First-principles data

Compound	Space group	System	Method	Remark	Smallest-magnitude principal value of the ¹⁷O hyperfine tensor [MHz]	¹⁷O principal hyperfine coupling constant (middle by magnitude) [MHz]	Largest-magnitude principal value of the ¹⁷O hyperfine tensor [MHz]	Core correction A_1c to the ¹⁷O Fermi-contact hyperfine coupling [MHz]
monoclinic hafnium oxide	-	defect pair of a Ca substitutional on Hf and a S substitutional on O, charge +1, spin 1/2, on the O site with 3 Hf at a mean 2.08 Å, about C1 symmetry, nucleus: O with 3 Hf at 2.07 to 2.27 Å and 1 Ca at 2.33 Å, 3.27 Å from the atom with the most spin	HSE06	this charge is never the stable one	-1.05	-1.09	-8.01	1.81
A-type lanthanum oxide	-	defect pair of a F substitutional on O and an O vacancy defect, charge -1, spin 1, on the O site with 6 La at a mean 2.73 Å and the O site with 4 La at a mean 2.39 Å, about Cs symmetry, nucleus: O with 4 La at 2.32 to 2.41 Å, 4.54 Å from the atom with the most spin, mean of 2 alike	HSE06	-	0.70	1.82	-4.50	0.99
monoclinic zirconia	-	defect pair of a Ti substitutional on Zr and an O vacancy defect, charge -1, spin 1/2, on the O site with 3 Zr at a mean 2.09 Å, about C1 symmetry, nucleus: O with 3 Zr at 2.11 to 2.22 Å and 1 Ti at 2.22 Å, 2.22 Å from the atom with the most spin	HSE06	-	1.01	2.23	-5.02	0.45
alpha-alumina	R-3c	vanadium substitutional on Al, charge 0, spin 1, about C3 symmetry, nucleus: O with 3 Al at 1.85 to 1.99 Å and 1 V at 2.03 Å, 2.03 Å from the atom with the most spin, mean of 3 alike	HSE06	-	0.30	-1.34	1.98	-0.04
cassiterite (tin dioxide)	-	defect pair of an In substitutional on Sn and H at an interstitial site, charge +1, spin 1/2, about C1 symmetry, nucleus: O with 2 Sn at 2.17 to 2.18 Å and 1 In at 2.30 Å, with the most spin	HSE06	-	78.8	80.1	-315	113
HfSiO4	I41/amd	B on Si's site next to interstitial H, charge +1, spin 1/2, about C1 symmetry, nucleus: O with 1 B at 1.42 Å and 2 Hf at 2.15 to 2.22 Å, 2.49 Å from the atom with the most spin	HSE06	-	2.95	3.36	-18.5	5.76
HZO	Pc	defect pair of a Si substitutional on Hf and an O vacancy defect, polar orthorhombic phase, Hf and Zr in alternate (001) planes, charge +1, spin 1/2, on the O site with 2 Hf and 2 Zr at a mean 2.19 Å, about C1 symmetry, nucleus: O with 2 Hf at 2.14 to 2.20 Å and 2 Zr at 2.15 to 2.26 Å, 2.2 Å from the atom with the most spin	HSE06	this charge is never the stable one	-7.08	-7.44	-18.3	1.84
alpha-quartz germanium dioxide	P3121	defect pair of H at an interstitial site and H at an interstitial site, charge +1, spin 1/2, about C1 symmetry, nucleus: O with 2 Ge at 1.75 to 1.79 Å, 1.79 Å from the atom with the most spin	HSE06	this charge is never the stable one	-27.2	-28.9	-128	27.6
wurtzite ZnO	P63mc	Rh on Zn's site, charge 0, spin 3/2, about C3v symmetry, nucleus: O with 4 Zn at 1.97 to 1.99 Å, 3.21 Å from the atom with the most spin	HSE06	-	-1.22	-1.22	-2.92	0.19
MgO	Fm-3m	Ti on Mg's site next to a vacancy of O, charge 0, spin 1, about C4v symmetry, nucleus: O with 6 Mg at 2.10 to 2.11 Å, 4.59 Å from the atom with the most spin, mean of 4 alike	HSE06	-	2.31	2.41	2.84	-0.14
β-Ga2O3	C2/m	C on O's site next to Ti on Ga's site, charge 0, spin 1/2, on the Ga site with 6 O at a mean 2.00 Å and the O site with 3 Ga at a mean 1.87 Å, about Cs symmetry, nucleus: O with 3 Ga at 1.87 to 2.08 Å and 1 Ti at 2.14 Å, 2.86 Å from the atom with the most spin, mean of 2 alike	HSE06	this charge is never the stable one	-2.02	-2.19	-7.62	1.07
bixbyite In2O3	Ia-3	Ga on In's site next to interstitial F, charge 0, spin 1/2, on the In site with 6 O at a mean 2.18 Å, about C1 symmetry, nucleus: O with 1 Ga at 1.95 Å and 2 In at 2.24 to 2.32 Å, with the most spin	HSE06	-	74.9	75.5	-309	111
rutile (titanium dioxide)	-	defect pair of a Ga substitutional on Ti and an O vacancy defect, charge 0, spin 1/2, about C1 symmetry, nucleus: O with 3 Ti at 1.86 to 2.02 Å, 2.02 Å from the atom with the most spin	HSE06	the defect's images may have set the spin's place	0.55	8.12	10.4	-1.34
C-type yttrium oxide	-	defect pair of a N substitutional on O and an O vacancy defect, charge 0, spin 1/2, about C1 symmetry, nucleus: O with 4 Y at 2.23 to 2.30 Å, 2.23 Å from the atom with the most spin	HSE06	-	-6.20	-6.24	-10.9	1.13
alpha-quartz silica	-	defect pair of a Mg substitutional on Si and K at an interstitial site, charge 0, spin 1/2, about C1 symmetry, nucleus: O with 2 Si at 1.62 Å, 2.54 Å from the atom with the most spin	HSE06	HSE06, which gave the structure, may spread the hole too far	0.18	0.27	-22.3	6.01